Simulation summary

formula  space group  system  functional  remark  result
monoclinic ZrO2  P21/c  Se on O's site, on the O site with 4 Zr neighbours at a mean 2.21 Å, net spin 1 μB at charge +5 and 0 μB at charge +4  DFT-HSE06  it has rearranged away from the named sites; one charge is never the lowest (negative U); an unsure charge correction; such values missed their lab check  emission FWHM at 0 K for electron capture in charge state +5 0.51 eV
alpha-quartz germanium(IV) oxide  P3121, No. 152  oxygen vacancy, total magnetization (μB): 1 for q = +1, 0 for q = 0, metastable minimum for q = +1  HISS  one charge is never the lowest (negative U); such values missed their lab check  emission FWHM at 0 K for electron capture in charge state +1 0.63 eV
zinc-blende GaAs  F-43m  interstitial As, net spin 1 μB at charge 0 and 0 μB at charge -1, in a metastable form at charge 0  DFT-HSE06  such values missed their lab check  spectral width of the emission at T = 0 K (h⁺ capture, initial q = -1) 0.11 eV
InGaZnO4  P2/m  Li on Zn's site next to N on O's site, with its cations ordered, on the O site with 2 Ga + 2 Zn neighbours at a mean 2.03 Å, net spin 0 μB at charge 0 and 1 μB at charge -1, in a metastable form at charge 0  DFT-r2SCAN  one charge is never the lowest (negative U); a lower electronic state was found; one charge would lose its carrier to a band; such values missed their lab check  emission FWHM at 0 K for electron capture in charge state 0 0.38 eV
wurtzite aluminium nitride  -  aluminum self-interstitial, total magnetization (μB): 1 for q = 0, 0 for q = -1, metastable minimum for q = -1  DFT-HSE06  such values missed their lab check  spectral width of the emission at T = 0 K (h⁺ capture, initial q = -1) 0.53 eV
ordered Hf0.5Zr0.5O2  Pc, No. 7  substitutional lanthanum impurity at the hafnium site, total spin moment of 1 μB in the 0 charge state and 0 μB in the -1 charge state  HISS  the same atoms are lower as another defect; such values missed their lab check  emission FWHM at 0 K for electron capture in charge state 0 0.57 eV
cubic yttrium sesquioxide  -  substitutional bismuth impurity at the yttrium site, Y sublattice position coordinated by 6 O atoms, mean separation 2.28 Å, total spin magnetization 1 μB (charge state +1), 0 μB (charge state 0)  DFT-HSE06  one charge is never the lowest (negative U); the host also self-traps holes; such values missed their lab check  spectral width of the emission at T = 0 K (h⁺ capture, initial q = 0) 0.54 eV
monoclinic HfO2  P21/c  Y on Hf's site next to a vacancy of O, on the O site with 3 Hf neighbours at a mean 2.08 Å, net spin 0 μB at charge +1 and 1 μB at charge 0, in a metastable form at charge 0  DFT-r2SCAN  the host also self-traps holes; such values missed their lab check  spectral width of the emission at T = 0 K (h⁺ capture, initial q = 0) 0.51 eV
α-quartz silicon(IV) oxide  -  defect pair of a substitutional hafnium impurity at the silicon site and an interstitial fluorine atom, total magnetization (μB): 1 for q = 0, 0 for q = -1, metastable minimum for q = 0  HISS  such values missed their lab check  emission FWHM at 0 K for electron capture in charge state 0 0.79 eV
β-Ga2O3  C2/m  C on O's site next to a vacancy of O, on the O site with 4 Ga neighbours at a mean 2.01 Å and the O site with 3 Ga neighbours at a mean 1.87 Å, net spin 1 μB at charge +3 and 0 μB at charge +2  DD-r2SCAN  one charge is never the lowest (negative U); the pair isn't bound at some charges; such values missed their lab check  emission FWHM at 0 K for electron capture in charge state +3 0.58 eV
anatase TiO2  I41/amd  Ni on Ti's site, net spin 1 μB at charge -1 and 2 μB at charge -2  DFT-HSE06  a lower electronic state was found; such values missed their lab check  emission FWHM at 0 K for electron capture in charge state -1 0.63 eV
diamond cubic elemental silicon  -  defect pair of substitutional platinum and substitutional tellurium, total spin moment of 0 μB in the +2 charge state and 1 μB in the +1 charge state  DFT-HSE06  such values missed their lab check  emission FWHM at 0 K for electron capture in charge state +2 0.11 eV
carbon  Fd-3m, No. 227  substitutional sulfur, total spin moment of 1 μB in the +1 charge state and 0 μB in the 0 charge state  DFT-HSE06  such values missed their lab check  spectral width of the emission at T = 0 K (h⁺ capture, initial q = 0) 0.37 eV
3C-SiC  F-43m  W on Si's site, net spin 0 μB at charge +2 and 1 μB at charge +1  DFT-r2SCAN  such values missed their lab check  emission FWHM at 0 K for electron capture in charge state +2 0.38 eV; spectral width of the emission at T = 0 K (h⁺ capture, initial q = +1) 0.38 eV
rutile tin(IV) oxide  P42/mnm, No. 136  substitutional iridium impurity at the tin site, total spin moment of 1 μB in the +2 charge state and 2 μB in the +1 charge state  DD-r2SCAN  such values missed their lab check  emission FWHM at 0 K for electron capture in charge state +2 0.50 eV
zinc-blende gallium monophosphide  -  substitutional molybdenum impurity at the gallium site, total spin moment of 1 μB in the 0 charge state and 0 μB in the -1 charge state  DFT-r2SCAN  such values missed their lab check  emission FWHM at 0 K for electron capture in charge state 0 0.12 eV; spectral width of the emission at T = 0 K (h⁺ capture, initial q = -1) 0.12 eV